First-principles data

Compound	Space group	System	Functional	Remark	Result
Hf4ZrS8Te2	C2/m	sheet, 2 layers	HSE06+D3	-	calculated smallest direct gap 0.679 eV
Zr3PdAu2Zn3	P-62m	neutral Zn interstitial, 27-atom cell	DFT (PBEsol)	-	density of states within about 0.4 eV of the Fermi level 0.652 states/eV per atom
Zr3Ru2NiGa3	P-62m	(10-10) slab, 12.3 Å thick	DFT (PBEsol)	-	work function 4.07 eV
Ni7Au2	P-31m	neutral nickel antisite on the gold site (Ni_Au), periodic cell with 27 atoms	r2SCAN+rVV10	-	density of states within about 0.4 eV of the Fermi level 1.137 states/eV per atom; spin polarisation near the Fermi level -71.71 %; net spin moment of the cell 17.25 μB; largest spin moment on one atom 0.869 μB
KGeVCl6	P312	(11-20) surface, 6.5 Å film	hybrid DFT (HSE06)	-	magnetic moment 0.22 μB/atom
Fe3S	I-4	(100) slab, 8.9 Å thick	GAM	-	density of states within about 0.2 eV of the Fermi level 0.854 states/eV per atom; spin polarisation near the Fermi level -50.09 %; largest spin moment on one atom 2.834 μB
Ti3Pt5	P4/mmm	(110) surface, 4.7 Å film	SevenNet-0 (machine-learned potential)	-	surface energy 0.99 J/m2
TlGeI3	Pnma	(010) slab, 8.6 Å thick	sX-LDA	-	ionization potential 6.16 eV
TiVCrMn	P4mm	-	hybrid DFT (HSE06)	-	mean Fermi velocity 5.083 10⁵ m/s
La2Fe2CoPtB4	C222	-	DFT (LDA)	doubtful: the average over energy may be far from the value at the Fermi level itself, and can even change the other way	density of states within about 0.4 eV of the Fermi level 0.475 states/eV per atom
Co4NiCu	R3	neutral vacant copper site (Va_Cu), periodic cell with 24 atoms	DFT (r2SCAN)	-	mean outward shift of the defect site's first shell of neighbours -0.041 Å; largest shift of a host atom 0.061 Å
Cd3Sn3WO12	R3	neutral Cd-on-Sn antisite, 38-atom cell, from the pure elements	DFT (PBEsol)	doubtful	formation energy 4.51 eV